First-principles data

Crystal  Space group  System  Method  Remark  Threshold defect concentration (lowering the lattice thermal conductivity at 300 K by 10%) [cm⁻³]  Threshold defect concentration (lowering the lattice thermal conductivity at 300 K by 50%) [cm⁻³]
3C-SiC  F-43m  interstitial N, neutral, 1 unpaired electron  r2SCAN + T-matrix and Boltzmann transport  this method missed its lab check; leaves out scattering by the defect's spin or reorientation; may not be converged in the phonon mesh  4.5e+18  9.3e+19